A Ga atom (bonded to 5 O at 1.89 to 2.06 Å) in a-In–Ga–Zn–O with cation ratio In:Ga:Zn = 1:3:2 (no defects, quench #1) was studied in r2SCAN meta-GGA (remark: such values missed their lab check; a learned potential made the glass), where its gallium-71 quadrupolar coupling C_Q equals 15.2 MHz and its ηQ equals 0.24.

Within r2SCAN+rVV10, one H2O molecule in H-containing amorphous SiOCN (11 at.% H, simulated as Si40O40N18C10H14) (guest stationary in the most stable position of one cell, its centre 2.18 Å from the nearest atom of the empty glass, nearest guest–host pair O–H at 2.04 Å) (remark: the glass is a bond-switching model; for the intact gas, which may also react with the glass) is found to have a molecular Bader charge of -0.01 e, a maximum bond length in the molecule of 0.972 Å, a greatest distance moved by any atom of the glass of 0.17 Å and a strain energy of the glass network of 0.04 eV.

Within PBE0-D3(BJ)/SMD//B3LYP-D4, the cleavage of the Si–C bond in Si(CH2SiH3)2F-CH2SiH3 (model cluster for SiC or SiCO) by aqueous HF2⁻ (reactants plus 3 explicit H2O, etchant conc. 1 M, direct non-adduct route) (remark: this method missed its lab check) is found to have a ΔG of the reactant complex vs. separated reactants (25 °C) of 27.5 kJ/mol, a Gibbs energy of the transition state relative to the separated reactants (Si-F forms, Si-C breaks and H transfer, 25 °C) of 164.5 kJ/mol and a Gibbs energy ΔG of the post-reactive complex relative to the reactants at infinite separation (25 °C) of -49.2 kJ/mol.

Within optB88-vdW//r2SCAN+rVV10, the reaction Ru(EtCp)2 → C14H17Ru* + H* (by C-H scission; Ru(EtCp)2 = bis(ethylcyclopentadienyl)ruthenium) at a full inhibitor layer of butanoic acid (bound by nPrCOOH → C4H7O2* + ½ H2; 6.3 per nm²) on clean Ru(0001) (1.57 nm² periodic slab model) (remark: not checked against measurements; a structure isn't fully relaxed; from a constrained structure, not a true saddle; the inhibitors move aside, over an unknown barrier) is found to have a ΔETS (vs. separated reactants) of 3.93 eV, an activation energy from the adsorbed state of 4.67 eV and a ΔETS = ETS(with inhibitor) − ETS(without inhibitor), best site on each surface of 5.60 eV.

a lone Y atom on a free-standing graphene membrane with a divacancy, 4 of its perimeter carbon atoms being replaced by O (at the site where it adsorbs) was studied in r2SCAN+rVV10 (remark: this method missed its lab check), where its absolute out-of-plane displacement from the sheet mid-plane equals 0.43 Å.

The reaction O-H* + SiH(NMe2)3 → O-Si(NMe2)3* + H2 (SiH(NMe2)3 = tris(dimethylamino)silane) on a-SiO2 slab with 4.1 surface OH per nm² (supercell area 1.45 nm², p_gas = 10 Pa) was studied in transition-state theory on ωB97M-V//r2SCAN+rVV10 (remark: r2SCAN+rVV10 missed its lab check on sticking probabilities; one patch of a glass that a learned potential made; the slab has a lower form; with estimated vibrations), where its base-10 logarithm of the unimolecular rate constant from the adsorbed state in s⁻¹ at 250 °C equals -3.1.

CH3C(C)CH2 adsorbed on the Al-terminated RuAl(100) surface was studied in rev-vdW-DF2, where its shortest interfacial C–Al bond, adsorbate C to surface Al equals 1.93 Å, its shortest interfacial C–Ru bond, adsorbate C to surface Ru equals 2.27 Å, its longest C–C bond in the adsorbed species equals 1.51 Å and its d_max(C-H) within the adsorbate equals 1.11 Å.

O vacancy in the vicinity of the a-In3GaZn2O8/a-Al2O3 interface (d = 1.2 Å from interface 1 into a-Al2O3, local coordination 3 × Al, EF = EV (a-In3GaZn2O8), μ ref. O2 molecule) was studied in r2SCAN meta-GGA (remark: one site in one model; not checked against measurements), where its formation energy (q = +1) equals 4.70 eV and its formation energy (q = 0) equals 6.83 eV.

the gas-phase dissociative ionization e⁻ + CoI3 → CoI2⁺ + I + 2 e⁻ was studied in PBE0-D3(BJ)//ωB97X-D3(BJ) (remark: not checked against measurements; includes a large, rough spin-orbit shift; a ground state's spin is unsure), where its minimum energy thermochemically required for the reaction at 0 K equals 10.27 eV.

Within ωB97M-V//PBE0-D3(BJ), the gas-phase reaction Ir(Me-amd)(cod) + H2 → IrH(cod) + HMe-amd (Me-amd: N,N'-dimethylacetamidinato, cod: 1,5-cyclooctadiene) (remark: not checked against measurements) is found to have an enthalpy of reaction at 298 K of 162.5 kJ/mol, a ΔG_rxn at 298 K and 1 bar of 142 kJ/mol, a ΔG_rxn at 500 K and 1 bar of 125 kJ/mol and a ΔG_rxn at 700 K and 1 bar of 108 kJ/mol.

Within r2SCAN meta-GGA, interstitial H in amorphous In-Ga oxide (In:Ga = 2:1) (charge -1, with H bonded to Ga at 1.56 Å, In at 2.09 Å, and 2.45 Å from the nearest O) (remark: a learned potential made the glass; this method's wavenumbers just missed their lab check) is found to have a highest harmonic wavenumber of H of 1994 cm^-1 and a Bader charge on H of -0.45 e.

Within harmonic transition-state theory on optB88-vdW//rev-vdW-DF2, the reaction Al(CH3CH(CH2)CH3)2(CH3)* → Al(CH3CH(CH2)CH3)(CH3)* + CH3CH(CH2)CH3* on Al-terminated Al3Ta(110) (remark: the same calculation in rev-vdW-DF2 missed its lab check on barriers; a bond is so stretched that an adsorbate may be little more than its pieces; the saddle has no imaginary mode on a rigid slab; the path may not begin at the reactant's pose) is found to have a log10 of the forward rate constant in s⁻¹ at 200 °C of 8.6, a log10 of the forward rate constant in s⁻¹ at 300 °C of 9.2 and a log10 of the forward rate constant in s⁻¹ at 400 °C of 9.7.

Within r2SCAN+rVV10 with HSE06 band edges, a Fe-for-Al substitution (Fe(Al)) in cubic AlSb (Δμi = 0 for all elements, relative to the elemental phases) (remark: not checked against measurements) is found to have a formation energy with the Fermi level at midgap of 1.76 eV and a preferred defect charge q with the electron chemical potential at mid-gap of -1 e.

Within transition-state theory on RPBE//r2SCAN+rVV10, the reaction BH3(g) → BH2* + H* (dissociative adsorption; BH2 goes to the C atom and H to the Si atom) at an atom of a step's edge and a top atom bonded to it (bare Si and bare C) on otherwise H-terminated 4H-SiC(000-1) with bilayer steps (2.62 nm² simulation cell) (remark: r2SCAN+rVV10 missed its lab check on barriers) is found to have a base-10 logarithm of the rate constant (s⁻¹) at 1100 °C, with the adsorbed state as the initial state of 12.3, a base-10 logarithm of the rate constant (s⁻¹) at 1350 °C, with the adsorbed state as the initial state of 12.3 and a base-10 logarithm of the rate constant (s⁻¹) at 1600 °C, with the adsorbed state as the initial state of 12.3.

thermal ALD of CoAl on Al/Co-terminated CoAl(110) from Co(acac)2, then Al(N(CH3)2)3, then H2 (doses: 10 Pa for 2 s then 100 Pa for 10 s then 100 Pa for 10 s, with 5 s purges, acac: acetylacetonate) was studied in a mean-field microkinetic model on RPBE//rev-vdW-DF2 (worse than guessing on published processes) (remark: this model missed its lab check; the model has no sink for the precursor's carbon, so any that stays limits growth; no growth of CoAl; that may be false, as this functional puts deposition too far uphill; not yet steady), where its net GPC (Al, 400 °C) equals 0.20 atoms/nm² and its net GPC (Co, 400 °C) equals 0.00 atoms/nm².

TaN (space group Fm-3m, cubic) (sheared along [1-10] on (110), cell otherwise free to relax) was studied in DFT (PBEsol) (remark: not checked against measurements; in r2SCAN the structure is unstable, or nearly so, even before it's strained; earlier instabilities weren't tested), where its engineering shear strain γ at the ideal shear strength equals 16 %.

Within ωB97X-D3(BJ), gaseous ScH3⁺ (doublet, rearranged, cation of: scandium trihydride) is found to have a zero-point energy correction of 0.483 eV.

Within transition-state theory on r2SCAN+rVV10, trimethylaluminium adsorbed on a full inhibitor layer of (dimethylamino)trimethylsilane (bound by SiMe3(NMe2) → SiC5H14N* + ½ H2; 2.0 per nm²) on bare W(110) (1.48 nm² cell, gas at 10 Pa) (remark: not checked against measurements; with estimated vibrations) is found to have a log10 of the equilibrium fractional coverage by the intact molecule at 250 °C, ignoring reactions of -7.5.

the gas-phase reaction Cu(nacnac)(NCMe) → Cu(nacnac) + MeCN (NCMe: acetonitrile, nacnac: N,N'-dimethyl-2,4-pentanediiminato) was studied in a collision-limit estimate on PBE0-D3(BJ) (remark: not checked against measurements), where its common logarithm of an upper bound on the high-pressure-limit rate constant in s⁻¹ at 200 °C equals 7.3, its common logarithm of an upper bound on the high-pressure-limit rate constant in s⁻¹ at 300 °C equals 8.9 and its common logarithm of an upper bound on the high-pressure-limit rate constant in s⁻¹ at 400 °C equals 10.1.

Within r2SCAN+rVV10, an unsupported (101) nanosheet comprising 8 cationic layers of orthorhombic Pca21-Hf0.5Zr0.5O2 (polar axis: c, cation order: alternating Hf/Zr planes, biaxial strain: +3%, adsorbates: none) (remark: not checked against measurements; it may have no barrier to the lower form; only metastable) is found to have a mean cation–anion bond length in cation layer 1 (numbered from the positively polarized face) of 2.039 Å, a mean cation–anion bond length in cation layer 2 (numbered from the positively polarized face) of 2.131 Å, a mean cation–anion bond length in cation layer 3 (numbered from the positively polarized face) of 2.132 Å, a mean cation–anion bond length in cation layer 4 (numbered from the positively polarized face) of 2.127 Å, a mean cation–anion bond length in cation layer 5 (numbered from the positively polarized face) of 2.145 Å and a mean cation–anion bond length in cation layer 6 (numbered from the positively polarized face) of 2.153 Å.

An In atom (bonded to 6 O; 3.57 Å from the defect) at interstitial H (charge -1; as H on metal; nearest metals Ga at 1.6 Å, Zn at 2.0 Å, Zn at 2.1 Å, Zn at 3.2 Å and Zn at 3.3 Å) in a-In–Ga–Zn–O with cation ratio In:Ga:Zn = 1:3:6 was studied in HSE06 on r2SCAN geometries (remark: such values missed their lab check, which had only other elements; a learned potential made the glass; usually not the lowest form at this charge), where its C_Q(¹¹⁵In) equals 342 MHz.

The reaction butanal → butanal* (bound by its C and its O) on hydroxylated m-ZrO2(-111) with 4.5 bridging OH/nm² (supercell area 1.33 nm², p_gas = 10 Pa) was studied in transition-state theory on rev-vdW-DF2//r2SCAN+rVV10 (remark: this method missed its lab check on sticking probabilities; includes a rearrangement of the surface; the product can fall back, so it assumes a further step that takes 1 s; with estimated vibrations), where its lg(r_net / s⁻¹) per site, competing pathways excluded, T = 150 °C equals -4.2, its lg(r_net / s⁻¹) per site, competing pathways excluded, T = 250 °C equals -6.2, its lg(r_net / s⁻¹) per site, competing pathways excluded, T = 350 °C equals -7.6 and its lg(r_net / s⁻¹) per site, competing pathways excluded, T = 450 °C equals -8.5.

ZrO2, tetragonal, S.G. P42/nmc, 6.25% of cation sites occupied by Ce (Zr30Ce2O64 SQS supercell, one configuration, matched to the polar phase's (001) plane at +1% biaxial strain, own lowest-energy orientation) was studied in r2SCAN+rVV10, where its ρ equals 6.018 g/cm3 and its effective frequency of the polar lattice vibrations equals 180 cm^-1.

Within r2SCAN ΔSCF, H in an interstitial position (H(i)) in diamond cubic Si (charge -1, atom: Si with 1 H at 1.68 Å and 4 Si at 2.34 to 2.53 Å, 1.7 Å from the defect) (remark: such values missed their lab check; one k-point can split like atoms by about 0.3 eV; the frozen core may make Si's shifts 10 to 20% too large) is found to have a Si 2p BE shift vs. pristine crystal of -0.44 eV, a Si 2p BE shift due to initial-state effects, relative to the perfect lattice of -0.45 eV and a core-hole screening component of the silicon 2p XPS chemical shift vs. the defect-free crystal of 0.01 eV.

Within harmonic transition-state theory on optB88-vdW//rev-vdW-DF2, CHNH2(a) → NH2(a) + CH(a), NiSi(111), Ni/Si termination (remark: the same calculation in rev-vdW-DF2 missed its lab check on barriers) is found to have a log10 of the forward rate constant in s⁻¹ at 200 °C of 7.6, a log10 of the forward rate constant in s⁻¹ at 300 °C of 8.7, a log10 of the forward rate constant in s⁻¹ at 400 °C of 9.5 and a common logarithm of the rate constant of the back reaction in s⁻¹ per site, at 300 °C and unit coverages of 1.1.

an O vacancy with added 2 H near the interface of amorphous SiO2 on amorphous InGaZnO4 (model 2) (0.5 Å into the amorphous InGaZnO4 from interface 1) was studied in r2SCAN meta-GGA (remark: one site in one model; includes a wider rearrangement of the stack; not checked against measurements), where its EB (positive = exothermic binding) from 2 atomic H, same charge 0 on both sides of the reaction equals 5.74 eV.

Within PBE0-D3(BJ)//ωB97X-D3(BJ), gaseous CBr (name: bromomethylidyne radical) (remark: not checked against measurements) is found to have a VIE of 9.12 eV, an electron affinity at the fixed neutral geometry of 1.27 eV, an electron affinity (adiabatic) of 1.54 eV and an anion vertical electron detachment energy (VEDE) of 1.92 eV.

Within ωB97X-D3(BJ), gaseous Ni(OAc)⁻ (triplet, anion of: (acetato)nickel) (remark: a ground state's spin is unsure) is found to have a minimum center–ligand bond length r(Ni–O) of 2.267 Å, a maximum centre-to-ligand Ni–O distance of 2.282 Å and a ∠O–Ni–O of 58 degrees.

gaseous OsO3 (name: osmium trioxide) was studied in r2SCAN-D4//ωB97X-D3(BJ) (remark: not checked against measurements), where its adiabatic ionization energy (AIE) equals 10.89 eV, its electron affinity at the fixed neutral geometry equals 2.04 eV, its electron affinity (adiabatic) equals 2.37 eV and its anion vertical electron detachment energy (VEDE) equals 2.62 eV.

Within r2SCAN+rVV10, the reaction Ru(EtCp)2 → Ru(EtCp)* + EtCp* (Ru(EtCp)2 = bis(ethylcyclopentadienyl)ruthenium) on amorphous InGaZnO4 with 6.9 OH per nm² (1.16 nm² cell) (remark: crowded by its periodic images; one patch of a glass that a learned potential made; the saddle covers only part of the step; the slab has a lower form) is found to have a Bader charge of the reacting Zn atom at the transition state of 1.28 e, a Bader charge of the reacting O atom at the transition state of -1.24 e and a Bader charge of the reacting Ru atom at the transition state of 0.78 e.

Within B2GP-PLYP-D3(BJ)//ωB97X-D3(BJ), gaseous 1,4-C6H4(NH2)2 (name: 1,4-diaminobenzene) is found to have a VIE of 7.13 eV and an adiabatic ionization energy (AIE) of 6.62 eV.

Ta(NMe2)5 adsorbed on a free monolayer of MoS2 (molecularly adsorbed at 0.72 per nm²) was studied in RPBE-D3//r2SCAN+rVV10 (remark: not checked against measurements), where its adsorption energy, defined as E(adsorbate/surface) − E(surface) − E(free adsorbate) equals -0.89 eV.